Simulation summary

When Au2Rh6Zr (Immm) is calculated with SOGGA, the electronic DOS in a window of about ±0.2 eV centered on the Fermi energy is 1.206 states/eV per atom. When Ni4W3NbGe4 (Pm) (biaxial ε∥ = +1.5%, (001) plane) is calculated with SevenNet-l3i5 (machine-learned potential), the strain energy per atom is 3.730 meV per atom and the average in-plane stress (tensile positive) is 2.819 GPa. We ran WC on lanthanum orthoniobate (I41/amd) (in the LuNbO4 lattice) and found that its electron effective mass is 1.01 m0. We ran SOGGA on PtMo2ReSe8 (P2/m) and found that its electronic DOS in a window of about ±0.4 eV centered on the Fermi energy is 0.675 states/eV per atom. We ran HSE06 on Ga7N2P5 (I-4m2) and found that its theoretical minimum direct energy gap is 1.242 eV and its 50th-percentile optical transition energy is 5.707 eV. We ran r²SCAN on PbGe2Cl6 (C2/m) and found that its directional harmonic mean hole mass ⟨1/mh*⟩⁻¹ is 2.612 m0. When MgLi2Cl4 (Cmmm) is calculated with r²SCAN, the theoretical band gap Eg is 6.8 eV. When Ru2PtGa3 (P4/mmm) is calculated with PBEsol, the average volume per atom is 14 Å³/atom. When HgAuY4 (P4/mmm) (in the Y4AuZn lattice) is calculated with MACE-MPA-0 (machine-learned potential), the bulk modulus is 60 GPa. When AlIrZrBe (P-43m) is calculated with r²SCAN, the reflectance at 589 nm is 43.88 %, the real part of the complex refractive index at 589 nm is 4.064, the extinction coefficient at 589 nm is 1.823, the real part of the complex refractive index at 193 nm is 2.000 and the extinction coefficient at 193 nm is 2.717. When PtC2O4 (P21/c) is calculated with LDA (remark: doubtful: it includes the strain energy of another functional's geometry), the E_form is -1.0 eV/atom. When Al2FeLa3O9 (Cmmm) is calculated with r²SCAN, the unit-cell edge length a is 5.409 Å, the b-axis lattice constant is 16.24 Å, the unit-cell parameter c is 3.837 Å, the volumetric mass density is 6.606 g/cm3, the average nearest-neighbor distance ⟨dNN⟩ is 2.042 Å and the shortest bond length from La to its first coordination sphere is 2.635 Å.